Simulation summary

| Crystal | Symmetry | System | Method | Remark | Result |
|---|---|---|---|---|---|
| iridium platinum phosphide Ir2Pt3P10 | P21/c | (001) surface | r²SCAN | - | surface energy 1.75 J/m² |
| GaVO4 | Pc | - | a learned potential, harmonic, on a structure that the potential relaxed and DFT didn't | - | lowest zone-center optical phonon frequency (MLIP, imaginary shown as negative) 62 cm⁻¹; ML-potential frequency of the top Gamma-point phonon excluding the LO shift 1012 cm⁻¹; lowest phonon frequency at cell-doubling wavevectors from a machine-learning potential (negative if imaginary) 11 cm⁻¹; largest imaginary phonon frequency from a machine-learning potential (given as negative, 0 if none) 0 cm⁻¹; phonon ω_max (MLIP) 1030 cm⁻¹; average vibrational frequency calculated with a machine-learned force field 412 cm⁻¹ |
| intermetallic Hf2TiPt3Zn3 (101) surface | Pnma | - | r²SCAN | - | work function 4.22 eV |
| samarium copper iron oxide Sm2CuFeO6 | P21/c | - | r2SCAN+U | 4f levels left out | computed Kane energy E_P of the lowest direct interband transition 0.87 eV; computed energy of the absorption threshold above the fundamental gap 0.23 eV; birefringence at 589 nm 0.149; n(589 nm) 1.79 |
| copper titanate | C2/m | - | r2SCAN+U | - | volume 11.7 Å^3/atom |
| CoAuO2 | Pna21 | - | r2SCAN+U | - | ΔH_f -0.57 eV per atom |
| hafnium oxysulfide | P213 | - | r2SCAN+rVV10 | - | density ρ 8.28 g/cm³; energy relative to competing phases -19 meV atom⁻¹; E_coh 7.06 eV per atom |
| intermetallic Hg3Cd3In | I4mm | - | r²SCAN | - | density ρ 10.55 g/cm³; energy relative to competing phases 23 meV atom⁻¹; DOS at the Fermi level 0.32 per eV per atom |
| intermetallic TiNb2 | Fmmm | - | r²SCAN | - | computed bandgap 0.00 eV |
| calcium chromium rhenium oxide Ca2CrRe2O12 | Pba2 | - | r²SCAN | - | computed bandgap 2.55 eV |
| NaZn2InTe4 | Pmn21 | - | r²SCAN | - | density ρ 4.88 g/cm³; energy relative to competing phases 35 meV atom⁻¹; E_coh 2.56 eV per atom |
| intermetallic LiAu7 | Fm-3m | spin-orbit: if heavy | Ziman's formula (on r2SCAN's electron-phonon coupling, with PBEsol's spin-orbit correction) | - | (1/ρ)(dρ/dT) of the phonon-limited resistivity at 300 K in r2SCAN with any SOC correction 0.342 % per K |